Computed values

| crystal | case | functional | remark | result |
|---|---|---|---|---|
| the third transition state in the aqueous cleavage of the Si-O bond of Si(OH)F2-OSiH3 (a cluster model of SiO2) by NH2OH (by its O) | 3 further explicit waters, etchant at 1 mol/L, associative path; at this point: 3 H transfers | B3LYP-D4/C-PCM | - | Si-O distance (bond to the leaving group) 1.793 Å; magnitude of the imaginary frequency 603 cm-1 |
| aqueous species Si(CH<sub>3</sub>)(OH)<sub>2</sub>–OSi(OH)<sub>3</sub> | before the bond indicated by the dash is attacked | B3LYP-D4/C-PCM | - | Si-O distance (bond to the leaving group) 1.644 Å |
| third transition state in the aqueous cleavage of the Si-O bond of Si(OH)3-OAs(OH)2 (a cluster model of arsenic-doped oxide) by water | 3 further explicit waters, in pure water, associative path; at this point: Si-O breaks and H transfer | B3LYP-D4/C-PCM | - | Si-O distance (bond to the leaving group) 1.878 Å; magnitude of the imaginary frequency 528 cm-1 |
| second intermediate in the aqueous cleavage of the Si-O bond of Si(CH3)2(OH)-OSiH3 (a cluster model of a low-k organosilicate) by HF | 3 further explicit waters, etchant at 1 mol/L, associative path; at this point: adduct | B3LYP-D4/C-PCM | - | Si-O distance (bond to the leaving group) 1.907 Å; Si-F distance (new bond) 1.779 Å; angle between the new bond and the bond to the leaving group 172 degrees |
| second transition state in the aqueous cleavage of the Si-O bond of SiF3-OAs(OH)2 (a cluster model of arsenic-doped oxide) by H3PO4 | 3 further explicit waters, etchant at 1 mol/L, associative path; at this point: Si-O forms | B3LYP-D4/C-PCM | - | Si-O distance (bond to the leaving group) 1.681 Å; magnitude of the imaginary frequency 63 cm-1; Si-O distance (forming bond) 2.693 Å; angle between the forming bond and the bond to the leaving group 75 degrees |
| aqueous Si(OPO(OH)2)(OSiH3)2-OSiH3 | before the bond indicated by the dash is attacked | B3LYP-D4/C-PCM | - | Si-O distance (bond to the leaving group) 1.607 Å |
| fourth transition state in the aqueous cleavage of the Si-O bond of Si(OH)3-OSi(OH)3 (a cluster model of SiO2) by acid hydrolysis with H3O⁺ | 4 further explicit waters, etchant at 1 mol/L, associative path; at this point: Si-O breaks | B3LYP-D4/C-PCM | - | Si-O distance (bond to the leaving group) 2.185 Å; magnitude of the imaginary frequency 91 cm-1 |
| first intermediate in the aqueous cleavage of the Si-O bond of Si(OSiH3)(OH)F-OSiH3 (a cluster model of SiO2) by water | 3 further explicit waters, in pure water, associative path; at this point: adduct | B3LYP-D4/C-PCM | - | Si-O distance (bond to the leaving group) 1.651 Å |
| third intermediate in the aqueous cleavage of the Si-O bond of SiF3-OSiH3 (a cluster model of SiO2) by water (helped by NH4⁺) | 3 further explicit waters, etchant at 1 mol/L, associative path; at this point: adduct | B3LYP-D4/C-PCM | - | Si-O distance (bond to the leaving group) 1.882 Å |
| aqueous species Si(CH<sub>3</sub>)(OH)<sub>2</sub>–OH | before the bond indicated by the dash is attacked | B3LYP-D4/C-PCM | - | Si-O distance (bond to the leaving group) 1.651 Å |
| second intermediate in the aqueous cleavage of the Si-O bond of SiF3-OPO(OH)2 (a cluster model of phosphosilicate glass) by HF2⁻ | 3 further explicit waters, etchant at 1 mol/L, associative path; at this point: adduct | B3LYP-D4/C-PCM | - | Si-O distance (bond to the leaving group) 1.678 Å |
| third transition state in the aqueous cleavage of the Si-O bond of Si(OH)3-OH by HF2⁻ with NH4⁺ | 3 further explicit waters, etchant at 1 mol/L, its parts already together, associative path; at this point: Si-O breaks | B3LYP-D4/C-PCM | - | Si-O distance (bond to the leaving group) 2.271 Å; magnitude of the imaginary frequency 146 cm-1 |
| transition state 1 of the Si(OSiH<sub>3</sub>)<sub>3</sub>-OH + H<sub>2</sub>F<sub>3</sub>⁻ reaction in water (Si–O scission, cluster model of SiO<sub>2</sub>) | 3 further explicit waters, etchant at 1 mol/L, associative path; at this point: Si-F forms and H transfer | B3LYP-D4/C-PCM | - | Si-O distance (bond to the leaving group) 1.717 Å; magnitude of the imaginary frequency 173 cm-1; Si-F distance (forming bond) 2.182 Å; angle between the forming bond and the bond to the leaving group 178 degrees |
| first transition state in the aqueous cleavage of the Si-O bond of Si(OH)2-O in the ring Si(OH)2O(Si(OH)2O) (a cluster model of strained SiO2) by H3PO4 | 3 further explicit waters, etchant at 1 mol/L, associative path; at this point: Si-O forms | B3LYP-D4/C-PCM | a structure keeps a stray imaginary mode | Si-O distance (bond to the leaving group) 1.690 Å; magnitude of the imaginary frequency 57 cm-1; Si-O distance (forming bond) 2.905 Å; angle between the forming bond and the bond to the leaving group 81 degrees |
| first transition state in the aqueous cleavage of the Si-O bond of Si(OH)3-OSiH3 (a cluster model of SiO2) by HO2⁻ (keeping its O-O bond) | 3 further explicit waters, etchant at 1 mol/L, associative path; at this point: Si-O forms | B3LYP-D4/C-PCM | - | Si-O distance (bond to the leaving group) 1.681 Å; magnitude of the imaginary frequency 120 cm-1; Si-O distance (forming bond) 2.254 Å; angle between the forming bond and the bond to the leaving group 178 degrees |
| fourth transition state in the aqueous cleavage of the Si-O bond of SiF3-OB(OH)3⁻ (a cluster model of borosilicate glass) by acid hydrolysis with H3O⁺ | 3 further explicit waters, etchant at 1 mol/L, associative path; at this point: Si-O breaks | B3LYP-D4/C-PCM | - | Si-O distance (bond to the leaving group) 2.223 Å; magnitude of the imaginary frequency 123 cm-1 |
| the third transition state in the aqueous cleavage of the Si-O bond of Si(OSiH3)3-OH (a cluster model of SiO2) by F⁻ with NH4⁺ | 3 further explicit waters, etchant at 1 mol/L, its parts already together, associative path; at this point: Si-O breaks | B3LYP-D4/C-PCM | - | Si-O distance (bond to the leaving group) 2.278 Å; magnitude of the imaginary frequency 133 cm-1 |
| first transition state in the aqueous cleavage of the Si-O bond of Si(OH)2F-OSi(OH)3 (a cluster model of SiO2) by water (helped by F⁻) | 3 further explicit waters, etchant at 1 mol/L, associative path; at this point: Si-O forms | B3LYP-D4/C-PCM | - | Si-O distance (bond to the leaving group) 1.628 Å; magnitude of the imaginary frequency 147 cm-1; Si-O distance (forming bond) 2.250 Å; angle between the forming bond and the bond to the leaving group 85 degrees |
| first transition state in the aqueous cleavage of the Si-O bond of Si(CH3)(OH)2-OSiH3 (a cluster model of a low-k organosilicate) by H2PO4⁻ | 3 further explicit waters, etchant at 1 mol/L, associative path; at this point: Si-O forms | B3LYP-D4/C-PCM | - | Si-O distance (bond to the leaving group) 1.699 Å; magnitude of the imaginary frequency 88 cm-1; Si-O distance (forming bond) 2.215 Å; angle between the forming bond and the bond to the leaving group 175 degrees |
| third transition state in the aqueous cleavage of the Si-O bond of SiF2-O in the ring SiF2O(SiH2O)3 (a cluster model of SiO2) by HF | 3 further explicit waters, etchant at 1 mol/L, associative path; at this point: H transfer | B3LYP-D4/C-PCM | - | Si-O distance (bond to the leaving group) 1.712 Å; magnitude of the imaginary frequency 496 cm-1 |
| TS1 for Si-O cleavage of Si(OH)F<sub>2</sub>-OSi(OH)<sub>3</sub> (SiO<sub>2</sub> cluster model) by HF + H<sub>3</sub>O⁺ in aqueous solution | 3 further explicit waters, etchant at 1 mol/L, its parts already together, associative path; at this point: Si-F forms | B3LYP-D4/C-PCM | - | Si-O distance (bond to the leaving group) 1.617 Å; magnitude of the imaginary frequency 187 cm-1; Si-F distance (forming bond) 2.231 Å; angle between the forming bond and the bond to the leaving group 83 degrees |
| first transition state in the aqueous cleavage of the Si-O bond of SiF3-OSO2OH (a cluster model of SiO2 in sulfuric acid) by F⁻ | 3 further explicit waters, etchant at 1 mol/L, associative path; at this point: Si-F forms and H transfer | B3LYP-D4/C-PCM | - | Si-O distance (bond to the leaving group) 1.620 Å; magnitude of the imaginary frequency 86 cm-1; Si-F distance (forming bond) 2.510 Å; angle between the forming bond and the bond to the leaving group 78 degrees |
| the second intermediate in the aqueous cleavage of the Si-O bond of Si(OH)2-O in the ring Si(OH)2O(Si(OH)2O)3 (a cluster model of SiO2) by HF | 3 further explicit waters, etchant at 1 mol/L, associative path; at this point: adduct | B3LYP-D4/C-PCM | - | Si-O distance (bond to the leaving group) 1.730 Å; Si-F distance (new bond) 1.750 Å; angle between the new bond and the bond to the leaving group 175 degrees |
| second transition state in the aqueous cleavage of the Si-O bond of Si(OH)3-OGa(OH)2(H2O) (a cluster model of a silicate of Ga) by H3PO4 | 3 further explicit waters, etchant at 1 mol/L, associative path; at this point: Si-O breaks | B3LYP-D4/C-PCM | - | Si-O distance (bond to the leaving group) 2.317 Å; magnitude of the imaginary frequency 138 cm-1 |